We ran r2SCAN on Nb3AlB8 (P6/mmm, No. 191) and found that its shear elastic modulus is 168 GPa and its Young's modulus (Y) is 414 GPa.
When TiPt2 (Immm) is calculated with r2SCAN, the shear elastic modulus is 81 GPa and the Young's modulus (Y) is 218 GPa.
When NiCd4Zn3Sn8Sb16 (I-4) is calculated with r2SCAN+rVV10, the shear elastic modulus is 19 GPa and the Young's modulus (Y) is 51 GPa.
We ran r2SCAN on CaPd4Sn2 (P42/mnm) and found that its shear elastic modulus is 23 GPa and its Young's modulus (Y) is 64 GPa.
We ran r2SCAN+rVV10 on TlEr3Te2 (Immm, No. 71) and found that its shear elastic modulus is 36 GPa and its Young's modulus (Y) is 91 GPa.
We ran r2SCAN+rVV10 on Na3Mg2In3 (P-62m) and found that its shear elastic modulus is 17 GPa and its Young's modulus (Y) is 42 GPa.
We ran r2SCAN on ordered Mg0.5Cd0.25Zn0.25S (Pmn21, No. 31) and found that its shear elastic modulus is 22 GPa and its Young's modulus (Y) is 60 GPa.
We ran r2SCAN on Sc4V23GaGe24 (C2, No. 5) and found that its shear elastic modulus is 100 GPa and its Young's modulus (Y) is 242 GPa.